First-principles data

When IrCr₂SbO₈ [Cmmm] (+1.5% uniaxial deformation along [001]) is calculated with CHGNet 0.3.0 (machine-learned potential), the V/N is 11.1 Å³ per atom.
When the nickel titanium telluride NiTi₂Te₄ [C2/m] is calculated with HSEsol+SOC, the V/N is 21.7 Å³ per atom.